c-In2O3, Ir dopant on an In site, on In bonded to 6 O at 2.18 Å on average, magnetization 3 μB per cell at charge +3 and 2 μB per cell at charge +2 by r2SCAN (remark: one charge would lose its carrier to a band; such barriers missed their lab check, and real ones can be far lower) → non-radiative electron-capture barrier by Marcus theory, starting from charge state +3 0.65 eV
quartz (SiO2) (P3_221), pair made of a C dopant on a Si site and a Hf dopant on a Si site, charge +1, spin 1/2, about C1 symmetry, nucleus: Si with 4 O at 1.60 to 1.62 Å, 3.38 Å from the atom with the most spin by PBEsol on HSE06 geometries → integrated spin magnetization in the atom's Voronoi volume 0.000 electrons
baddeleyite (ZrO2), pair made of a Ca dopant on a Zr site and a Ta dopant on a Zr site, charge -2, spin 1/2, about C1 symmetry, nucleus: Ta with 7 O at 1.97 to 2.25 Å, part of the defect and with the most spin by HSE06 (remark: transition-metal guests' couplings missed their lab check; the orbital term is left out, and may be large; the isotropic part lacks core polarization; in a test radical the isotropic part was over 25% off the all-electron value) → A_dip(¹⁸¹Ta) (A∥ = A_iso + 2A_dip) -67.1 MHz
4H-SiC (P63mc), N on C's site next to O on C's site, on the hexagonal site of C and the quasi-cubic site of C, net spin 1 μB at charge 0 and 0 μB at charge -1, in a metastable form at charge 0 by HSE06 (remark: one charge is never the lowest (negative U); it has rearranged away from the named sites; from an extrapolated curve; such values missed their lab check) → Franck–Condon energy E_FC in final charge state -1, from the ground-state geometry of initial charge state 0 0.96 eV
ordered In0.25Al0.75As (P-43m), Na in an interstitial position, ordered alloy, elemental reference states for all atomic chemical potentials by HSE06 (remark: a lower state may be missing; not checked against measurements) → formation energy with the Fermi level at midgap 0.72 eV, equilibrium charge state for a mid-gap Fermi level 1 e, E_form at the VBM (q = +1) -0.36 eV
monoclinic Ga2O3, pair made of a Hf dopant on a Ga site and a Ga monovacancy, charge -1, spin 1/2, on the Ga site with 4 O at a mean 1.84 Å and the Ga site with 4 O at a mean 1.84 Å, about Cs symmetry, nucleus: Ga with 6 O at 1.93 to 2.11 Å, 1.99 Å from the atom with the most spin, mean of 2 alike by r²SCAN on HSE06 geometries (remark: this charge is never the stable one) → C_Q(⁶⁹Ga) 10.2 MHz, integrated spin magnetization in the atom's Voronoi volume -0.008 electrons
diffusion of the pair of substitutional Al and a vacancy on Si sites along the (112)[1-10] symmetric tilt grain boundary in C11b WSi2 by r2SCAN (remark: not checked against measurements) → segregation energy referenced to the identical defect in bulk WSi2 (negative values favor segregation) -1.60 eV
subsurface nitrogen occupying an interstitial position in Ru(10-11), N adlayer at 10.6 at./nm² (7 at./cell), most weakly held atom buried at its energetically preferred site no more than 2.15 Å down, rest of the layer still on the surface by rev-vdW-DF2 → frozen-host frequency of the lowest-lying of the three vibrational modes of the nitrogen atom 630 cm⁻¹, second lowest of the three N normal-mode frequencies in a rigid host 632 cm⁻¹, highest of the three vibrational frequencies of N (host atoms fixed) 772 cm⁻¹
Ir (Fm-3m), cleavage through a sheet of Bi on Ir sites in the (111) plane, 3.91 Bi per nm² or 1 per 4 primitive cells of the plane, neutral cell, cut between atomic planes 2.22 Å apart by r2SCAN (remark: this method missed its lab check) → E_seg per Bi atom (bulk → relaxed cleavage surface, negative values weaken cohesion) -3.62 eV, relative change in relaxed work of separation with respect to the pure crystal -45.0 %
B1 MgO, pair made of a Li dopant on a Mg site and a N dopant on an O site, charge +3, spin 1/2, about Cs symmetry, nucleus: O with 1 N at 1.36 Å and 4 Mg at 2.13 to 2.41 Å, 1.36 Å from the atom with the most spin, mean of 2 alike by r²SCAN on HSE06 geometries → ¹⁷O NQCC -12.5 MHz, integrated spin magnetization in the atom's Voronoi volume 0.159 electrons
aqueous-phase scission by H3PO4 of the Ga–N linkage in the [Ga(OH)3–NH2]⁻ cluster representing GaN in basic solution, microsolvated by 3 extra waters, 1 mol/L etchant, metal binds the entering ligand first by LC-ωPBE-D3(BJ)/SMD//B3LYP-D4 (remark: this method missed its lab check; the change with temperature is unreliable; the metal has fewer neighbors than in many solids, so may react far more easily than its film; the metal may hold too few waters; ωB97M-V's barriers on metals are below measured ones) → common logarithm of the transition-state theory (TST) rate per bond per second in 1 molar etchant at 80 °C 7.8, common logarithm of the transition-state theory (TST) rate per bond per second in 1 molar etchant at 160 °C 8.9
amorphous In-Ga oxide (In:Ga = 1:2), O atom (neighbours Ga at 1.93 Å (which has 4 O), Ga at 1.96 Å (3 O), Ga at 2.05 Å (4 O), In at 2.31 Å (5 O); 3.44 Å from the defect) at an O vacancy holding one H (charge 0; as H on metal; the missing O was bonded to 2 In and 2 Ga; nearest metals Ga at 1.7 Å, Ga at 2.3 Å, In at 2.4 Å, In at 2.6 Å and Ga at 3.6 Å) by r2SCAN (remark: not checked against measurements; a learned potential made the glass; it may ionize in a larger cell; this form is never the stable one in HSE06) → ¹⁷O isotropic hyperfine coupling constant -90.0 MHz, principal ¹⁷O hyperfine coupling constant of smallest magnitude -81.0 MHz, intermediate-magnitude principal value of the ¹⁷O hyperfine tensor -81.0 MHz, ¹⁷O hyperfine coupling A_zz (largest-magnitude principal value) -108 MHz
ionization of the monoanion [TeO(HO2)2(OH)3]⁻ to the dianion [TeO2(HO2)2(OH)2]²⁻ and H⁺ in aqueous media, ligand, in any protonation state: peroxide by ωB97M-V/SMD//B3LYP-D4 with 12 explicit outer waters (remark: this method missed its lab check; the method's mean absolute error on like measurements is 1.6 log units) → pK_a at 25 °C 9.4, standard free energy of reaction (ΔG°_r, 25 °C) 53.5 kJ/mol
outward diffusion of H at the Rh(100) surface, the most weakly bound atom of an adsorbed layer of 15.5 H atoms/nm² (9 per cell), with the others left on the surface, from its most stable site up to 2.15 Å deep to that on the surface by BEEF-vdW on rescaled rev-vdW-DF2 geometries (remark: not checked against measurements) → effective barrier for the overall process, ZPE not included 0.21 eV
hexagonal La2O3, pair made of a Hf dopant on a La site and a N dopant on an O site, charge +1, spin 1/2, on the O site with 6 La at a mean 2.73 Å, about C1 symmetry, nucleus: Hf with 5 O at 2.04 to 2.19 Å and 1 N at 2.32 Å, part of the defect, 2.32 Å from the atom with the most spin by DD-PBE0 on HSE06 geometries (remark: this charge is never the stable one; the isotropic part lacks core polarization) → ¹⁷⁷Hf isotropic hyperfine parameter a_iso -17.9 MHz, dipolar ¹⁷⁷Hf hyperfine coupling constant T (A∥ = a_iso + 2T) 0.39 MHz
amorphous oxide of Ga and Zn in the atomic ratio 1:1, Ga atom (with a share of the trapped electrons; neighbours O at 1.83, 1.87 and 1.92 Å; nearest metal Zn at 2.48 Å; 1.68 Å from the defect) at an O vacancy (charge 0; the missing O was bonded to 1 Ga and 2 Zn; nearest metals Zn at 1.4 Å, Ga at 1.7 Å, Zn at 1.9 Å, Ga at 3.1 Å and Ga at 3.4 Å) by LAK on r²SCAN geometries (remark: such values missed their lab check; a learned potential made the glass) → ⁷¹Ga QCC (C_Q) -14.6 MHz, asymmetry parameter η of the electric field gradient tensor 0.80
amorphous Ga-Zn oxide (Ga:Zn = 1:5), Zn atom (bonded to 4 O; 3.61 Å from the defect) at an O vacancy (charge 0; the missing O was bonded to 4 Zn; nearest metals Zn at 1.5 Å, Zn at 1.8 Å, Zn at 1.9 Å, Zn at 2.5 Å and Zn at 3.3 Å) by HSE06 on r²SCAN geometries (remark: such values missed their lab check; a learned potential made the glass) → ⁶⁷Zn quadrupole coupling constant (C_Q) -11.0 MHz
an O vacancy with added Cl near the interface of amorphous Al2O3 on ZnO(11-20), 0.5 Å into the amorphous Al2O3 from interface 1 by HISS (remark: one site in one model; a lower structure may be missing; not checked against measurements) → reaction energy ΔE of passivation by atom exchange with Cl2 molecules, for a Fermi level in the middle of the ZnO band gap (ΔE < 0 if exothermic) 0.55 eV, passivation energy ΔE_pass with HCl as precursor and 1/2 H2 as by-product (negative = exothermic), E_F at midgap of ZnO 1.57 eV
H solute at the Σ5 (310)[001] STGB in bcc W, interstitial segregant, 6.3 atoms/nm² of boundary by PBEsol + Landauer transport (remark: the same calculation in r2SCAN missed its lab check on pure metals' clean boundaries; the functionals differ widely on the added resistance; may not be converged) → impurity-induced excess boundary resistance (resistance × area) 0.1 fΩ m², RA 1.13 fΩ m², mean reflection coefficient for electrons 51.8 %, areal Landauer conductance 0.4584 ×10¹⁵ S/m²
TaN (P-6m2), P diffusing interstitially, in its stable configuration P displaces N and occupies its site, at the highest-energy transition state for 3D diffusion, P coordinated by 2 N and 3 Ta by r2SCAN → ħω of P (softer of two modes perpendicular to the path, fixed host) 60 meV, energy ħω of the higher of the two P modes transverse to the diffusion path (frozen lattice) 94 meV
SiH2(GeH3)–OH + H2O (aqueous Si–O cleavage, SiGe cluster model), extra explicit H2O: 3, medium: pure water, mechanism: associative by r²SCAN-D4/SMD//B3LYP-D4 (remark: this method missed its lab check) → Gibbs energy change ΔG for forming the prereaction complex from the separated reactants at 25 °C 11.1 kJ/mol, ΔG of the adduct intermediate with respect to the separate reactants at 25 °C 77.8 kJ/mol, product-complex free energy at 25 °C, referenced to the free reactants 10.1 kJ/mol
(2×1)-reconstructed Si0.5Ge0.5(100) surface with each dimer atom terminated by one chlorine atom, etch step (*Ge)2SiCl2 → the surface without it + SiCl2(g) (SiCl2 leaving; once the site has reacted with 1 Cl2), at the Si that starts bonded to Cl at 2.03, Cl at 2.09, Ge at 2.37 and Ge at 2.43 Å, whose 2.37 Å bond breaks, whose 2.43 Å bond breaks, 1.22 nm² cell by rev-vdW-DF2//r²SCAN+rVV10 (remark: r2SCAN+rVV10 missed its lab check on desorption; includes the strain of a crowded layer; one random arrangement of the alloy) → reaction energy to separated products 0.99 eV
Ge(100)-(2×1) with the dangling bond of every dimer atom saturated by one H, Si atom (in C4H12NSi; bonded to 2 H and N, and to Ge of the surface) of the adsorbed product of the step Ge-H* + SiH2(NEt2)2 → Ge-SiH2(NEt2)* + HNEt2, adsorbate coverage of 0.78 per nm² by HSE06 ΔSCF on r²SCAN+rVV10 geometries (remark: not checked against measurements; the product may have lower forms) → Si 2p3/2 core-level binding-energy shift relative to Si bonded to 2 H and 2 N in gaseous SiH2(NEt2)2 -1.21 eV
wurtzite AlN, pair made of a Ga dopant on an Al site and a Ti dopant on an Al site, charge 0, spin 1/2, about C1 symmetry, nucleus: Al with 4 N at 1.86 to 1.90 Å, 3.17 Å from the atom with the most spin by HSE06 (remark: the isotropic part lacks core polarization) → ²⁷Al Fermi contact coupling A_iso 14.9 MHz, ²⁷Al dipolar hyperfine coupling b (A_∥ = a_iso + 2b) 1.18 MHz